Calculated properties

| compound | case | method | isotropic ¹⁴N hfcc [MHz] | dipolar hyperfine coupling T of ¹⁴N (A∥ = A_iso + 2T) [MHz] | ¹⁴N quadrupole coupling constant e²qQ/h [MHz] | spin density integrated over the atom's Voronoi cell [electrons] |
|---|---|---|---|---|---|---|
| beta-Si3N4 | silicon monovacancy, charge 0, spin 1, about Cs symmetry, nucleus: N with 1 N at 1.50 Å and 2 Si at 1.73 to 1.77 Å, part of the defect, 3.86 Å from the atom with the most spin | PBEsol on HSE06 geometries | -0.20 | 0.03 | 6.58 | 0.000 |